First-principles data

Compound & System & Functional & Remark & d(O_ads–Rh_surf), shortest [angstrom] & Longest O–H bond in the adsorbed species [angstrom] & Length of the O–O bond in the adsorbed state [angstrom] \\
\hline
H2O2 adsorbed on Rh(111) precovered with 6.0 Cl per nm² & 1.01 nm² cell & rev-vdW-DF2 & an adsorbed state may be short-lived & 2.18 & 0.99 & 1.49 \\